DFT results

r2SCAN meta-GGA gives Sc2Mn3Ge in Ama2 a principal component of the electric field gradient at the scandium site of -2.00 ×10²¹ V/m², an electric field gradient asymmetry η at the scandium nucleus of 0.53, an abs(C_Q) for Sc of 10.7 MHz, a highest zero-field quadrupole resonance frequency of the Sc nuclei of 2.22 MHz, a principal component of the electric field gradient at the germanium site of -3.87 ×10²¹ V/m² and an electric field gradient asymmetry η at the germanium nucleus of 0.19. r2SCAN meta-GGA gives CuSbOSe in Aem2, no. 39 a principal component of the electric field gradient at the selenium site of 13.5 ×10²¹ V/m² and an electric field gradient asymmetry η at the selenium nucleus of 0.38. r2SCAN meta-GGA predicts that InPd6Nb in P4/mmm, no. 123 has a principal component of the electric field gradient at the niobium site of 0.85 ×10²¹ V/m², an electric field gradient asymmetry η at the niobium nucleus of 0.00, an abs(C_Q) for Nb of 6.57 MHz, a highest zero-field quadrupole resonance frequency of the Nb nuclei of 1.10 MHz, a principal component of the electric field gradient at the indium site of 1.23 ×10²¹ V/m² and an electric field gradient asymmetry η at the indium nucleus of 0.00. r²SCAN+U predicts that Mn3YBa4O12 in R-3m, no. 166 has a principal component of the electric field gradient at the yttrium site of 0.83 ×10²¹ V/m² and an electric field gradient asymmetry η at the yttrium nucleus of 0.92.